adsorbate-free (010) face of NiSi (Miller indices referred to the Pnma cell with b shortest), reaction Hf(NMe2)4 → Hf(NMe2)3* + NMe2* (Hf(NMe2)4 = tetrakis(dimethylamido)hafnium) at a full inhibitor layer of butanethiol (bound by BuSH → C4H9S* + H*; 4.4 per nm²), less one molecule per cell,, 1.13 nm² cell, gas at 10 Pa by transition-state theory on rev-vdW-DF2//r²SCAN+rVV10 (remark: not checked against measurements; crowded by its periodic images; from a constrained structure, not a true saddle; the reference layer relaxed to a lower form; the slab has a lower form; with estimated vibrations) -> log10 of the rate constant of the reaction from the adsorbed state in s⁻¹ (250 °C) -27.9